Computed values

Crystal  Space group  Theory  Result
Pt₇Cu₄  P1, No. 1  DFT-r2SCAN  g(E_F) 1.00 per eV per atom
C14 NbMn₂  -  DFT-r2SCAN  average Nb Bader charge 0.62 e; average Mn Bader charge -0.31 e
BaFeRuO₆  P312, No. 149  r²SCAN+U  nearest-neighbour Ru–O distance 1.88 Å; nearest-neighbour Fe–O distance 1.98 Å; nearest-neighbour Ba–O distance 2.73 Å
CuMgScTe₃  P2₁/m, No. 11  r²SCAN+SOC  spin splitting of the valence band 0.00 meV; valence-band linear Rashba/Dresselhaus spin-splitting coefficient 0.00 eV Å; conduction band spin-splitting energy 0.00 meV; spin-splitting parameter α of the conduction band 0.00 eV Å
Y3PdGe3  C2/m  DFT-r2SCAN  elastic stiffness constant C11 163 GPa; elastic stiffness constant C12 67.5 GPa; elastic stiffness constant C13 46.4 GPa; elastic stiffness constant C22 168 GPa; elastic stiffness constant C23 60.5 GPa; elastic stiffness constant C33 162 GPa
Ba₂GaGe  P2₁/m, No. 11  DFT-r2SCAN  logarithmic volume derivative of the magnetic moment 0.20; incompressibility K 27.8 GPa
Ag₃GeS₄  I4̄2m, No. 121  DFT-r2SCAN  volume per atom 22 A^3/atom
TiTa₂Ir₉  P4/mmm, No. 123  DFT-r2SCAN  plasma frequency 5.07 eV; Fermi velocity v_F (rms) 5.77 ×10⁵ m/s; ρ·λ 12.2 ×10⁻¹⁶ Ω m²; lowest free-carrier plasma energy 4.73 eV; ħω_p (max) 5.24 eV; ρλ along the most favorable axis 11.5 ×10⁻¹⁶ Ω m²